{"formula": "Mo", "sg": "Im-3m", "case": "under negative hydrostatic pressure", "xc": "DFT (r2SCAN)", "remark": "past the first instability in r2SCAN", "distance between the Mo-Mo neighbours that the load stretches most (at 6% mean linear strain) [Å]": 2.893, "distance between the Mo-Mo neighbours that the load stretches most (at 8% mean linear strain) [Å]": 2.948, "distance between the Mo-Mo neighbours that the load stretches most (at 10% mean linear strain) [Å]": 3.002, "distance between the Mo-Mo neighbours that the load stretches most (at 12% mean linear strain) [Å]": 3.057, "distance between the Mo-Mo neighbours that the load stretches most (at 14% mean linear strain) [Å]": 3.111, "distance between the Mo-Mo neighbours that the load stretches most (at 16% mean linear strain) [Å]": 3.166}